Q: What does linear response in r2SCAN give for Zr5O2N in #15?
A: The electron-phonon coupling constant λ is 0.47.

Q: What does linear response in r2SCAN give for TmRe2 in P63/mmc?
A: The electron-phonon coupling constant λ is 0.68.

Task: estimate the linear response in r2SCAN result for Zr6PtPb in Pm-3.
Answer: electron-phonon coupling constant λ 0.78

Task: estimate the linear response in r2SCAN result for LiRu2Si in #225 (spin-orbit: if heavy).
Answer: electron-phonon coupling constant λ 0.77

Task: estimate the linear response in r2SCAN result for Sc3O2S2 in P-6m2.
Answer: electron-phonon coupling constant λ 0.31

Task: estimate the linear response in r2SCAN result for MnP-type platinum monogermanide in #62.
Answer: electron-phonon coupling constant λ 0.37

Q: What does linear response in r2SCAN give for Sc3SeS2 in #70?
A: The electron-phonon coupling constant λ is 0.60.

Task: estimate the linear response in PBEsol result for PdZnAs in #216.
Answer: electron-phonon coupling constant λ 1.12

Task: estimate the linear response in r2SCAN result for LaRh2B2 in #70 (spin-orbit: if heavy).
Answer: electron-phonon coupling constant λ 0.49

Task: estimate the linear response in r2SCAN result for SiB4As3 in #215 (spin-orbit: if heavy).
Answer: electron-phonon coupling constant λ 0.41

Q: What does linear response in r2SCAN give for Zr3Ru2CuIn3 in #189?
A: The electron-phonon coupling constant λ is 0.46.

Task: estimate the linear response in r2SCAN result for ScNb4C4H in #87 (spin-orbit: if heavy).
Answer: electron-phonon coupling constant λ 0.81